When aqueous [RhCl(OH)(H2O)4]⁺ (octahedral, singlet) is calculated with ωB97M-V/SMD//B3LYP-D4 with no outer waters, the Rh partial atomic charge (IAO) is 1.29 e, the intrinsic atomic orbital (IAO) partial charge of the Cl ligand is -0.54 e, the mean IAO charge of the aqua ligands is 0.20 e, the OH ligand charge (IAO) is -0.54 e and the most positive H atomic charge (IAO) is 0.446 e.